Q: What does RPBE//rev-vdW-DF2 give for the reaction CF3C(O)2CHC(CF3)O* → hfac* + O* on Ru(0001) (hfac: hexafluoroacetylacetonate)?
A: The reaction barrier measured from the adsorbed reactant is 0.30 eV.